DFT results

Formula & Case & Theory & Result \\
\hline
wurtzite ZnO & B incorporated on the O sublattice, q = +3, B displaced from the lattice site on relaxation, similar to a vacancy–interstitial complex & DFT (r2SCAN) & shortest B–O distance among the neighbors of B and of its initial site 1.38 Å; stretching constant k(B–O) for the nearest O among atoms neighboring B or its starting site 24.1 eV/Å²; d(B–O) for the 2nd–3rd closest O neighboring B or its starting site 1.41 Å; B–O stretching force constant for the 2nd to 3rd nearest O atoms among the neighbors of B and of its initial site 18.4 eV/Å²; shortest B–Zn distance among the neighbors of B and of its initial site 2.35 Å; stretching constant k(B–Zn) for the nearest Zn among atoms neighboring B or its starting site 5.2 eV/Å² \\
argutite (GeO$_{2}$) & B interstitial, charge state +3 & DFT-PBEsol & B–O interatomic distance (4 closest O neighbours) 1.49 Å; B–O bond-stretching force constant (4 nearest O neighbours) 10.0 eV/Å² \\